Simulation summary

formula, functional, remark, base-10 logarithm of the limiting high-pressure rate constant k∞ in cm³ molecule⁻¹ s⁻¹ at 100 °C, base-10 logarithm of the limiting high-pressure rate constant k∞ in cm³ molecule⁻¹ s⁻¹ at 200 °C, base-10 logarithm of the limiting high-pressure rate constant k∞ in cm³ molecule⁻¹ s⁻¹ at 300 °C, base-10 logarithm of the limiting high-pressure rate constant k∞ in cm³ molecule⁻¹ s⁻¹ at 400 °C
gas-phase silylation reaction WCl5 + SiH2Cl2 → W(SiHCl2)Cl4 + HCl, transition-state theory with Eckart tunneling on PW6B95-D3(BJ)//ωB97X-D3(BJ), not checked against measurements; strong spin-orbit coupling is left out, -31.1, -27.6, -25.3, -23.7